DFT results

Within r²SCAN+SOC, the (10-10) facet of hexagonal Al6La2Zn3 (space group P-62m) (t_film = 6.7 Å) is found to have a work function of 3.68 eV.
Within HSE06, Zn substituting for Al (site 1 of 2) in RuNiCu2Al4 (space group Amm2) (1 in 16) (remark: doubtful: it includes the strain energy of another functional's geometry) is found to have a substitution energy of 0.64 eV.
Within r2SCAN, neutral tellurium on the selenium site in hexagonal ordered YTe0.5Se0.5 (space group P63/mmc) (32-atom simulation cell, with respect to the elemental phases) is found to have a defect formation energy of 1.17 eV.
A neutral selenium vacancy defect in orthorhombic Cu2GeSeTe2 (space group Cmc21) (36-atom simulation cell, with respect to the elemental phases) was studied in PET-MAD-S 1.6 (machine-learned potential), where its defect formation energy equals 1.62 eV.
Within HSE06, the (11-20) facet of rhombohedral Ni2PtSi3 (space group R3m) (t_film = 7.4 Å) is found to have a density of states within about 0.2 eV of the Fermi level of 0.260 states/eV per atom.
Within PBEsol, tetragonal AgCo2Ni (space group I4/mmm) is found to have a net moment of 0.99 μB per atom.
Within rVV10, a free-standing 2D crystal of monoclinic MoS4Te4W3 (space group Cm) (1 layer thick) is found to have an ionization potential of 5.16 eV.
A sheet of CrSiTe3 (space group R-3) (2 layers) was studied in rSCAN, where its largest spin moment on one atom equals 3.311 μB.
A copper-for-cadmium substitution in monoclinic Cd2Mg2Se3Te (space group C2) (x_Cu = 12.5%) was studied in TASK, where its net spin moment of the cell equals 1 μB and its largest spin moment on one atom equals 0.385 μB.
Within HSE06, the (0 1 0) facet of orthorhombic Cd2HgTe3 (space group Cmc21) (t_film = 11.9 Å) is found to have a calculated band gap of 1.64 eV.
A tin-for-silicon substitution in orthorhombic copper metasilicate (space group Pmma) (x_Sn = 25%) was studied in LDA+U (remark: not the ground state), where its net spin moment of the cell equals 4 μB and its largest spin moment on one atom equals 0.701 μB.
Within HSE06+D3(BJ), a chlorine-for-selenium substitution in monoclinic CdHg2S2Se (space group C2) (1 of 4 replaced) is found to have a calculated widest gap near the Fermi level of 0.740 eV and a calculated gap between filled and empty levels of 0.000 eV.
A silver-for-platinum substitution in tetragonal Cu2FePt (space group I-4m2) (1 of 8 replaced) was studied in PBEsol, where its substitution energy equals 1.29 eV.
Within LDA, a neutral carbon vacancy defect (site 4 of 5) in triclinic MgC5P2H16O9Cl2 (space group P-1) (70-atom simulation cell, with respect to the elemental phases) (remark: doubtful: it includes the strain energy of another functional's geometry) is found to have a defect formation energy of -0.44 eV.
Zr6Si2O15F (space group P1) (close pair) was studied in r2SCAN (remark: doubtful), where its net spin moment of the cell equals 2 μB.
Within SevenNet-l3i5 (machine-learned potential), hexagonal C2GaZnZr4 (space group P-6m2) is found to have a lowest optical phonon at the zone centre (negative if imaginary) of 64.73 cm⁻¹.
A silver-for-aluminum substitution in cubic manganese aluminum (space group Pm-3m) (1 of 16 replaced) was studied in PBEsol, where its density of states within about 0.4 eV of the Fermi level equals 0.949 states/eV per atom, its spin polarisation near the Fermi level equals -67.94 %, its net spin moment of the cell equals 31.42 μB and its largest spin moment on one atom equals 2.057 μB.
Within PBEsol, orthorhombic Mg2NiRhSb2 (space group Ibam) (remark: without LO-TO splitting) is found to have a top optical phonon of 272 cm⁻¹.
A titanium-for-niobium substitution in orthorhombic FKNb2O6Sr (space group Immm) (1 of 8 replaced) was studied in HISS, where its calculated widest gap near the Fermi level equals 3.771 eV and its calculated gap between filled and empty levels equals 0.000 eV.
An osmium-for-iron substitution in cubic Fe4NbTi (space group F-43m) (1 of 16 replaced) was studied in r2SCAN (remark: doubtful), where its substitution energy equals -0.37 eV.
Within PBEsol, La substituting for Ca in CaPd4P2 (space group P42/mnm) (1 in 4) is found to have a density of states within about 0.4 eV of the Fermi level of 0.531 states/eV per atom.
Within PBEsol, neutral zirconium on the rhodium site in tetragonal RhRuZr4 (space group P4/mmm) (24-atom simulation cell, with respect to the elemental phases) is found to have a defect formation energy of 2.36 eV.
Within HSE06, hexagonal AsHf2 (space group P-62m) (remark: doubtful: it includes the strain energy of another functional's geometry) is found to have an energy of formation of -0.84 eV per atom.
Within r2SCAN, a germanium-for-indium substitution in tetragonal InIr2Nb2 (space group P4/mbm) (1 of 6 replaced) is found to have a density of states within about 0.4 eV of the Fermi level of 0.487 states/eV per atom.
Within r2SCAN, an indium-for-tin substitution in monoclinic Ba2CaSe4Sn (space group P2/m) (1 of 4 replaced) is found to have a lattice constant a of 7.709 Å, a lattice constant b of 4.470 Å, a lattice constant c of 7.773 Å, a mean distance from the doped site to its 6 nearest neighbours of 3.059 Å and a change in volume per atom of -0.319 %.
A neutral zirconium vacancy defect (17-fold site) in hexagonal PPb3Zr5 (space group P63/mcm) (36-site supercell) was studied in HSE06, where its density of states within about 0.4 eV of the Fermi level equals 0.466 states/eV per atom.
Within r2SCAN, a calcium-for-tin substitution in tetragonal RuSn2 (space group I4/mcm) (1 of 16 replaced) is found to have a density of states within about 0.4 eV of the Fermi level of 0.612 states/eV per atom.
trigonal Al3NiPt (space group P3m1) was studied in LDA, where its volume equals 14.4 Å³ per atom.
A neutral Se vacancy (next to 3 Ca, 2 Mn and 1 Sn) in Ca2MnSnSe4 (space group P2/m) (32-atom cell) was studied in r2SCAN, where its net spin moment of the cell equals 20 μB and its largest spin moment on one atom equals 4.610 μB.
Within PET-MAD-S 1.6 (machine-learned potential), the (0 0 1) facet of trirutile lithium hexafluorogermanate (t_film = 8.8 Å) is found to have a surface energy of 0.38 J/m².
Within PBEsol, a neutral oxygen vacancy defect (site 5 of 6) in triclinic O6Sc2VZn (space group P1) (30-site supercell) is found to have a net spin moment of the cell of 5 μB and a largest spin moment on one atom of 1.185 μB.
Within mBEEF, the (1 0 0) facet of tetragonal AuSnSrZn2 (space group I4mm) (t_film = 8.9 Å) (remark: doubtful) is found to have a density of states within about 0.2 eV of the Fermi level of 0.350 states/eV per atom.